Simulation summary

Formula & Space group & Functional & Position of the reflectivity dip [nm] & R at the reflectance dip [%] \\
\hline
cubic MgHfRhPt & F-43m & r²SCAN & 520 & 33 \\